Calculations on fcc ruthenium metal (001) (d_slab = 9.4 Å) with PBEsol yield a DOS within ~0.2 eV of E_F of 1.471 states/eV per atom.
Calculations on vanadium dioxide(R) with PBE+U yield a DOS within ~0.2 eV of E_F of 0.668 states/eV per atom, a spin polarisation of the electronic states near the Fermi level of 100 % and a maximum site-projected spin moment of 1.197 Bohr magnetons.
Calculations on hexagonal ZrHf5 (P-6m2) with vdW-DF-cx yield a DOS within ~0.2 eV of E_F of 0.807 states/eV per atom.
With PBE, we obtain for tetragonal PbAu2Ca2 (100) (P4/mbm) (d_slab = 3.9 Å) (remark: doubtful) a DOS within ~0.2 eV of E_F of 0.565 states/eV per atom.
With LDA, we obtain for a 2D slab of rhombohedral NbSSe (R3m) (layer count 3) a DOS within ~0.2 eV of E_F of 0.902 states/eV per atom.
Calculations on a (110)-oriented film of scandium mononitride (ScN) (thickness ≈ 10 Å, Ti substituted for the outermost Sc) with LDA yield a DOS within ~0.2 eV of E_F of 0.482 states/eV per atom, a spin polarisation of the electronic states near the Fermi level of 22.51 % and a maximum site-projected spin moment of 0.274 Bohr magnetons.
With PBEsol, we obtain for the (010) surface of Ti3MoN2 (Imm2) (4.1 Å film) a DOS within ~0.2 eV of E_F of 0.943 states/eV per atom.
Calculations on a (11-20) film of WTiC2 (about 8 Å thick ({110} on the underlying cubic axes), with Nb for the outermost Ti) with PBE yield a DOS within ~0.2 eV of E_F of 0.551 states/eV per atom.